compound, system, method, remark, mean length of the stretching bonds [Å]
amorphous SiO2 with 4.1 OH/nm², "band of the antisymmetric C-H stretch of CH3 bonded to N (mixed with the symmetric C-H stretch of CH3 bonded to C; the lower in wavenumber of 2 such; one mode per cell) at the reacting site after the step O-H* + (O)2Hf(NEtMe)2* → (O)3Hf(NEtMe)* + HNEtMe (earlier: Hf(NEtMe)4 binds at O-H and loses NEtMe as HNEtMe, then the grafted group loses NEtMe as HNEtMe to another O-H), 1.5 nm² cell", rev-vdW-DF2, "one small patch, and a learned potential made the glass; the product may have lower forms", 1.106